DFT results

- H_i at the Si$_3$N$_4$/GaN interface for both polarities of GaN, within amorphous Si$_3$N$_4$, 0.9 Å from interface 2, where it meets the (000$\bar{1}$) nitrogen face of GaN, attached to 1 N at charge +1 versus 1 Si at charge -1: HISS (remark: one site in one model; one charge is only metastable; the same calculation in HSE06 missed its lab check) +1/0 trap level above the GaN valence band edge 5.23 eV
- O vacancy near the interface of SiO$_2$ on the polar faces of GaN, interface 1, GaN (0001) (Ga face)/amorphous SiO$_2$, d = 5.8 Å into the SiO$_2$, site bonded to 2 Si atoms: r²SCAN (remark: one site in one model; not converged with the cell's size; the same calculation in HSE06 missed its lab check) +2/0 trap level above the GaN valence band edge 1.78 eV
- near-interface V_N in a pseudomorphic Al$_{0.25}$Ga$_{0.75}$N/GaN(0001) heterostructure, 0.9 Å deep in GaN from interface 2, the N-polar (000$\bar{1}$) face of GaN in contact with Al$_{0.25}$Ga$_{0.75}$N, coordinated by 1 Al and 3 Ga: r²SCAN (remark: one site in one model; one charge is only metastable; the same calculation in HSE06 missed its lab check) +3/+1 trap level above the GaN valence band edge -0.02 eV, +2/+1 trap level above the GaN valence band edge -0.09 eV, +1/0 trap level above the GaN valence band edge 2.52 eV, 0/-1 trap level above the GaN valence band edge 2.78 eV
- H interstitial defect near the Al$_2$O$_3$–GaN(0001) interface, Ga-polar (0001) GaN/Al$_2$O$_3$ interface #1, site 2.5 Å into GaN, 1-fold coordinated to N at q = +1, 2-fold to Ga at q = -1: HISS (remark: one site in one model; one charge is only metastable; its depth differs with its charge; the same calculation in HSE06 missed its lab check) +1/0 trap level above the GaN valence band edge 4.93 eV